Calculated properties

| Compound | Space group | Case | Theory | Remark | Result |
|---|---|---|---|---|---|
| Ba2WO3F4 | Cc | (010) surface, ending in BaO over F | r2SCAN | - | surface energy 0.49 J/m2 |
| Sr2NbO3N | Cmcm | (100) facet, O termination above Sr | r2SCAN | - | calculated gap at face 0.97 eV |
| Cu2CdSnTe3S | Cm | In_Cd defect, at the defect's most favorable μ limit | r2SCAN+rVV10 with HSE06 band edges | - | formation energy with Fermi level in mid gap 0.35 eV |
| HfTi5N5 | C2/m | - | r2SCAN | - | nearest neighbours (Ti–N) 2.03 Å; nearest neighbours (Hf–N) 2.16 Å |
| C15H13ClN2O2S | P-1 | V_O defect, chemical potentials from equilibrium with the compound's decomposition products, position 2i, (x, y, z) = (0.34, 0.94, 0.33) | r2SCAN+rVV10 with HSE06 band edges | Its formation energy is below zero at every Fermi level, so either the crystal takes up this defect in bulk, or a competing phase that would limit it isn't listed | formation energy with Fermi level at valence band top (charge 0) -1.05 eV |
| RbMg4Mn6O15 | Im-3m | (100) facet, 4 O termination above Mg4Mn2 and, on the other side, RbMn4O7 termination above 4 O | r2SCAN | - | mean surface energy 1.00 J/m²; mean tensile surface stress averaged over directions 2.5 N/m |
| KGdPdO3 | C2/m | (20-1) facet, O termination above K | r2SCAN | - | filled surface states above valence top 0.13 eV; tensile surface stress averaged over directions 0.1 N/m |
| WS2 | P-6m2 | N_S defect, 2h site at (1/3, 2/3, 0.08), under growth conditions most favorable to the defect | r2SCAN+rVV10 with HSE06 band edges | further charges may be stable | formation energy with Fermi level at valence band top (charge 0) 1.47 eV; formation energy with Fermi level at valence band top (charge -1) 1.75 eV |